DFT results

According to DFT (r2SCAN), Sc on Si's site next to interstitial O in 4H-SiC (P63mc) (4H polytype, charge -3, Cs symmetry) has an average distance between the defect O atom and 3 neighboring Si atoms of 1.772 angstrom and a total magnetic moment (spin contribution) of 0 μB.